DFT results

## monoclinic SnSi5Ge6 (P2)
DFT (r2SCAN) results
lattice constant a: 5.640 Å
b lattice parameter: 5.643 Å
unit cell dimension c: 8.889 Å

## monoclinic In5CP2N2 (C2/m)
DFT (r2SCAN) results
volume per atom: 16 Å3/atom

## rhombohedral ordered ZnTe0.25Se0.75 (R-3m)
GLLB-SC results
reciprocal of the direction-averaged inverse hole effective mass: 0.410 m_0

## tetragonal AgCuAsO4 (I-4), Cd incorporated on the Ag sublattice (Cd_Ag), 1 out of 4
MACE-MPA-0 (machine-learned potential) results
ΔE_sub: -1.8 eV